| compound | space group | case | functional | remark | nuclear quadrupole coupling constant of ⁵⁵Mn [MHz] |
|---|---|---|---|---|---|
| beta-silicon nitride | - | Mn incorporated on the Si sublattice, charge -2, spin 5/2, about Cs symmetry, nucleus: Mn with 4 N at 1.97 to 1.99 Å, part of the defect and with the most spin | DD-PBE0 on HSE06 geometries | not checked against measurements | 13.2 |
| silicon-I | - | Mn at a substitutional site, charge -2, spin 5/2, about Td symmetry, nucleus: Mn with 4 Si at 2.43 to 2.44 Å, part of the defect and with the most spin | HSE06 | not checked against measurements | 0.00 |
| wurtzite gallium nitride | P6<sub>3</sub>mc, No. 186 | Mn incorporated on the Ga sublattice, charge -1, spin 5/2, about C3v symmetry, nucleus: Mn with 4 N at 2.07 to 2.08 Å, part of the defect and with the most spin | HSE06 | not checked against measurements | 0.95 |